Calculated properties

Within GGA-PBEsol, GaInAsBi (P3m1) (remark: without LO-TO splitting) is found to have a top optical phonon of 238 cm⁻¹.
Within PET-OMat-S+D3(BJ) (machine-learned potential), BaAg2HfSeS3 (P1) is found to have a volume of 25.1 Å³ per atom.
Within GGA-PBEsol, RbAgI2O6 (Pm) is found to have a density of 5.069 g/cm³, a mean distance to the nearest neighbour of 2.004 Å, a lattice constant a of 4.465 Å, a lattice constant b of 6.144 Å, a lattice constant c of 6.499 Å and a β of the conventional cell of 93.54 °.
MgMoCu2 (P4/mmm) was studied in HSE06 (remark: doubtful: it includes the strain energy of another functional's geometry), where its energy of formation equals 0.20 eV per atom.